Computed values

| Compound | Space group | System | Method | Remark | Result | experimental value |
|---|---|---|---|---|---|---|
| trigonal Cd4TeSSe2 | No. 156 | 1 + 1 superlattice | PBE+D3(BJ) | - | shear modulus (VRH average) 10.68 GPa; E$_{Hill}$ 29.79 GPa; elastic stiffness c11 63.66 GPa; elastic stiffness c12 42.37 GPa; elastic stiffness c13 34.89 GPa; elastic stiffness c33 74.43 GPa | - |
| NiPtFe$_2$ | P4/mmm | superlattice, 3/3 stacking | LDA (VWN) | - | N(E) within ~0.4 eV of E$_F$ 0.926 states/eV per atom; electron spin polarization in an energy window around E$_F$ -45.92 %; maximum site-projected spin moment 2.780 μ_B | - |
| MoSSe | - | 2D sheet, bilayer, parallel stacking, Se over Mo | PBE+D3(BJ) | - | lattice parameter a 3.216 Å; ⟨d$_{NN}$⟩ 2.446 Å; height difference Δz between the highest and lowest atoms 9.462 Å; center-to-center interlayer distance 6.220 Å | - |
| MoVS2TeSe | P3m1 | 1 + 1 superlattice | DFT (LDA) | doubtful: it includes the strain energy of another functional's geometry | formation energy per atom -0.76 eV atom⁻¹ | - |
| KNaLi$_2$Te$_2$ | Pccm | superlattice, 2/2 stacking | SCAN | doubtful: it includes the strain energy of another functional's geometry | formation energy per atom -1.18 eV atom⁻¹ | - |
| Ca$_4$AsPO | I4mm | superlattice, 3/3 stacking | MACE-MPA-0 (machine-learned potential) | - | average volume per atom 22.8 Å3/atom | - |
| Ba$_2$Bi | I4/mmm | - | WC | doubtful: it includes the strain energy of another functional's geometry | formation energy per atom -0.82 eV atom⁻¹ | - |
| InGaO$_3$ II | - | - | HSE06@PBE | - | calculated bandgap energy 3.13 eV | InGaO3 (β-Ga2O3 type, C2/m): band gap = 3.3 eV (approximate) |